Simulation summary

We ran GLLB-SC on monoclinic ordered Mo₀.₇₅W₀.₂₅O₃ [Cm, no. 8] (remark: doubtful) and found that its average electron effective mass is 1.02 m_e.
When monoclinic C₂₆H₂₀N₂O₄Te₄ [C2/c, no. 15] is calculated with rev-vdW-DF2, the average electron effective mass is 2.02 m_e.
We ran MS2 on monoclinic BiNb₂O₁₀Ta [Cm, no. 8] (P = 8 GPa) (remark: doubtful) and found that its average electron effective mass is 1.73 m_e.
We ran LDA on hexagonal F₄O₂Os [P6₁, no. 169] and found that its average electron effective mass is 3.47 m_e.
We ran r2SCAN on monoclinic Ca₃MgMo₄O₁₆ [C2, no. 5] (+1.5% shear deformation between [001] and [010]) (remark: doubtful) and found that its average electron effective mass is 5.12 m_e.
When monoclinic BaCF [C2/m, no. 12] is calculated with PBEsol, the average electron effective mass is 0.89 m_e.
We ran TM on HfSn2S5Se [Cm] and found that its average electron effective mass is 0.95 m_e.
When monoclinic C₂₀H₁₂F₂N₄O₄ [C2/c, no. 15] (+1% equibiaxial strain in (100)) is calculated with HSE06+D3(BJ) (remark: doubtful), the average electron effective mass is 9.07 m_e.
We ran PBEsol on monoclinic AgGaS₃Zn [Cm, no. 8] (-2% equibiaxial strain in (001)) and found that its average electron effective mass is 0.15 m_e.
We ran r2SCAN+rVV10 on PdAl2F8 [C2/m] (remark: doubtful) and found that its average electron effective mass is 8.18 m_e.
When KLaS2 [R-3m] is calculated with PBEsol+D3, the average electron effective mass is 0.65 m_e.
We ran r2SCAN on CaGeO₃ wollastonite [P-1, no. 2] and found that its average electron effective mass is 0.45 m_e.
When trigonal Ag₃C₆CdKN₆ [P312, no. 149] (+0.5% equibiaxial strain in (0001)) is calculated with PBEsol, the average electron effective mass is 0.51 m_e.
When orthorhombic MgPbSeTe [Pmn2₁, no. 31] is calculated with r2SCAN, the average electron effective mass is 0.27 m_e.
When cubic NaO₁₂Sr₄Ta₃ [Im-3m, no. 229] is calculated with r2SCAN, the average electron effective mass is 0.77 m_e.
When orthorhombic Br₂Sn [Pnma, no. 62] (uniaxially strained by +3% along [001]) is calculated with LDA, the average electron effective mass is 0.46 m_e.